First-principles data

As<sub>3</sub>Ga<sub>2</sub>In<sub>4</sub>P<sub>3</sub> in Cm (sheared by +1.8% between the [001] and [010] axes) was studied in DFT (PBEsol), where its calculated energy band gap equals 0.15 eV.

ScGaN2 in P3m1 (on the lattice of ScInN2) was studied in HSE06 hybrid DFT, where its calculated energy band gap equals 2.45 eV.